Crystal, Symmetry, Method, Result
Pr3Pd6Ga2, No. 71, r2SCAN meta-GGA, D_calc 9.04 g/cm³; E_hull (compound itself excluded from the hull) 38 meV/atom; total density of states (TDOS) at E_F 0.49 per eV per atom
CsPbOF, No. 129, r²SCAN+rVV10, atomic volume 28.0 A^3/atom